Computed values

With AM05+U, we obtain for MgIn2ZnF6 [Fm-3m] a me* of 0.41 m_e.